Simulation summary

We ran r2SCAN on CsTlY2Se4 (P-6m2) and found that its electron band mass is 0.69 m0.
We ran PBEsol on Sr3Hf2PbO9 (P-3m1, no. 164) and found that its electron band mass is 0.45 m0.
We ran r²SCAN+D3(BJ) on Sc2InGaO6 (P-3m1, no. 164) and found that its electron band mass is 0.32 m0.
We ran TM on Sc2Hf2O7 (C2/m, no. 12) and found that its electron band mass is 0.55 m0.